* reaction 3 WOF4(g) + 3/2 CH3CH2I(g) → W(s) + 2 WF6(g) + 3 CO(g) + 3 H2(g) + 3/2 HI(g): RPBE//rev-vdW-DF2 (remark: this method missed its lab check, putting depositions too far uphill) ΔE$_{rxn}$ (electronic) 7.23 eV, ΔG at 200 °C with each gas at 1 bar 3.39 eV, ΔG at 300 °C with each gas at 1 bar 2.76 eV, ΔG at 400 °C with each gas at 1 bar 2.13 eV
* reaction Co(Me-amd)2(g) + 4 SiH3Cl(g) → CoSi2(s) + 2 CH3CHNCH3(g) + 2 SiCl2(g) + 2 HCN(g) + 7 H2(g), Me-amd: N,N'-dimethylacetamidinate: RPBE//rev-vdW-DF2 (remark: this method missed its lab check, putting depositions too far uphill) ΔE$_{rxn}$ (electronic) 3.08 eV, ΔG at 200 °C with each gas at 1 bar -2.54 eV, ΔG at 300 °C with each gas at 1 bar -3.55 eV, ΔG at 400 °C with each gas at 1 bar -4.56 eV
* reaction 1/2 [CoCl2]2(g) + Si2Cl6(g) → Co(s) + 2 SiCl4(g): RPBE//rev-vdW-DF2 (remark: this method missed its lab check, putting depositions too far uphill) ΔE$_{rxn}$ (electronic) -1.89 eV, ΔG at 200 °C with each gas at 1 bar -1.95 eV, ΔG at 300 °C with each gas at 1 bar -1.95 eV, ΔG at 400 °C with each gas at 1 bar -1.96 eV
* the reaction Mo(PF3)6(g) + 8/3 SiH3Cl(g) → MoSi2(s) + 2/3 SiCl4(g) + 6 PF3(g) + 4 H2(g): r2SCAN+rVV10//rev-vdW-DF2 (remark: this method missed its lab check, putting depositions too far uphill) ΔE$_{rxn}$ (electronic) 2.42 eV, ΔG at 200 °C with each gas at 1 bar -2.87 eV, ΔG at 300 °C with each gas at 1 bar -3.86 eV, ΔG at 400 °C with each gas at 1 bar -4.83 eV
* reaction Ni(EtCp)2(g) + 14 O2(g) → Ni(s) + 14 CO2(g) + 9 H2(g): RPBE//rev-vdW-DF2 (remark: this method missed its lab check, putting depositions too far uphill) ΔE$_{rxn}$ (electronic) -54.84 eV, ΔG at 200 °C with each gas at 1 bar -60.17 eV, ΔG at 300 °C with each gas at 1 bar -61.02 eV, ΔG at 400 °C with each gas at 1 bar -61.91 eV
* gas–solid reaction Ir(CH$_{2}$CHCH$_{2}$)$_{3}$(g) + 3 HCHO(g) → Ir(s) + 3 CH$_{2}$CCH$_{2}$(g) + 3 CO(g) + 9/2 H$_{2}$(g), written per Ir(CH$_{2}$CHCH$_{2}$)$_{3}$ molecule: optB88-vdW//rev-vdW-DF2 (remark: this method missed its lab check, putting depositions too far uphill) ΔE$_{rxn}$ (electronic) 4.35 eV, ΔG at 200 °C with each gas at 1 bar -1.16 eV, ΔG at 300 °C with each gas at 1 bar -2.09 eV, ΔG at 400 °C with each gas at 1 bar -3.03 eV
* reaction 9 Cu(P(CH3)3)Cp(g) + 7 Al(CH3)3(g) → Cu9Al4(s) + 3 Al(CH3)2Cp(g) + 6 CpH(g) + 9 P(CH3)3(g) + 15/2 C2H4(g) + 9/2 H2(g): r2SCAN+rVV10//rev-vdW-DF2 (remark: this method missed its lab check, putting depositions too far uphill) ΔE$_{rxn}$ (electronic) 1.92 eV, ΔG at 200 °C with each gas at 1 bar -6.36 eV, ΔG at 300 °C with each gas at 1 bar -7.84 eV, ΔG at 400 °C with each gas at 1 bar -9.28 eV
* the reaction Ru(CH2CHCHCH2)(PhEt)(g) + 9 H2(g) → Ru(s) + 7/2 C2H4(g) + 5 CH4(g), PhEt: ethylbenzene: RPBE//rev-vdW-DF2 (remark: this method missed its lab check, putting depositions too far uphill) ΔE$_{rxn}$ (electronic) -6.13 eV, ΔG at 200 °C with each gas at 1 bar -4.96 eV, ΔG at 300 °C with each gas at 1 bar -4.96 eV, ΔG at 400 °C with each gas at 1 bar -4.93 eV
* reaction Pt(CH3)2(CO)2(g) + chd(g) → Pt(s) + C6H6(g) + 2 CO(g) + 2 CH4(g), chd: 1,3-cyclohexadiene: r2SCAN+rVV10//rev-vdW-DF2 (remark: this method missed its lab check, putting depositions too far uphill) ΔE$_{rxn}$ (electronic) -0.99 eV, ΔG at 200 °C with each gas at 1 bar -2.87 eV, ΔG at 300 °C with each gas at 1 bar -3.23 eV, ΔG at 400 °C with each gas at 1 bar -3.58 eV
* reaction Zn(C2H5)2(g) + 1/3 [CuI]3(g) → Cu(s) + Zn(C2H5)I(g) + 1/2 C2H4(g) + 1/2 C2H6(g): optB88-vdW//rev-vdW-DF2 (remark: this method missed its lab check, putting depositions too far uphill) ΔE$_{rxn}$ (electronic) -1.00 eV, ΔG at 200 °C with each gas at 1 bar -1.40 eV, ΔG at 300 °C with each gas at 1 bar -1.48 eV, ΔG at 400 °C with each gas at 1 bar -1.55 eV
* reaction 5 Ni2Al3(s) + Ni(Me-amd)2(g) → 11 NiAl(s) + 4 AlN(s) + 7/2 C(s) + 9/2 CH4(g), Me-amd: N,N'-dimethylacetamidinate: RPBE//rev-vdW-DF2 (remark: this method missed its lab check, putting depositions too far uphill) ΔE$_{rxn}$ (electronic) -13.15 eV, ΔG at 200 °C with each gas at 1 bar -15.18 eV, ΔG at 300 °C with each gas at 1 bar -15.52 eV, ΔG at 400 °C with each gas at 1 bar -15.85 eV
* reaction Zr(N(CH3)2)3Cp(g) + 2 SiH3CH3(g) → ZrSi2(s) + 3 CH3NCH2(g) + 7/2 C2H4(g) + 3 H2(g): rev-vdW-DF2 (remark: this method missed its lab check, putting depositions too far uphill) ΔE$_{rxn}$ (electronic) 5.49 eV, ΔG at 200 °C with each gas at 1 bar 0.71 eV, ΔG at 300 °C with each gas at 1 bar -0.19 eV, ΔG at 400 °C with each gas at 1 bar -1.09 eV
* reaction TiCpCl3(g) + 7/2 SiH3CH3(g) → TiSi2(s) + 17/6 CH3CCH(g) + 3/2 SiCl2(g) + 22/3 H2(g): optB88-vdW//rev-vdW-DF2 (remark: this method missed its lab check, putting depositions too far uphill) ΔE$_{rxn}$ (electronic) 9.70 eV, ΔG at 200 °C with each gas at 1 bar 4.51 eV, ΔG at 300 °C with each gas at 1 bar 3.60 eV, ΔG at 400 °C with each gas at 1 bar 2.68 eV
* the reaction 6 MoF5(g) → Mo(s) + 5 MoF6(g): RPBE//rev-vdW-DF2 (remark: this method missed its lab check, putting depositions too far uphill) ΔE$_{rxn}$ (electronic) -1.67 eV, ΔG at 200 °C with each gas at 1 bar 0.55 eV, ΔG at 300 °C with each gas at 1 bar 0.99 eV, ΔG at 400 °C with each gas at 1 bar 1.43 eV
* reaction of one HfBr$_{4}$, one SiCl$_{4}$ and 4 H$_{2}$, all in the gas phase, to give one solid HfSi plus 4 gaseous HBr and 4 gaseous HCl: RPBE//rev-vdW-DF2 (remark: this method missed its lab check, putting depositions too far uphill) ΔE$_{rxn}$ (electronic) 6.69 eV, ΔG at 200 °C with each gas at 1 bar 5.19 eV, ΔG at 300 °C with each gas at 1 bar 4.89 eV, ΔG at 400 °C with each gas at 1 bar 4.59 eV
* reaction 1/2 [Cu(iPr-amd)]2(g) + 2 [AlH(CH3)2]2(g) → CuAl(s) + Al(iPr-amd)(CH3)2(g) + 2 Al(CH3)3(g) + 2 H2(g), iPr-amd: N,N'-diisopropylacetamidinate: r2SCAN+rVV10//rev-vdW-DF2 (remark: this method missed its lab check, putting depositions too far uphill) ΔE$_{rxn}$ (electronic) -1.23 eV, ΔG at 200 °C with each gas at 1 bar -3.06 eV, ΔG at 300 °C with each gas at 1 bar -3.41 eV, ΔG at 400 °C with each gas at 1 bar -3.76 eV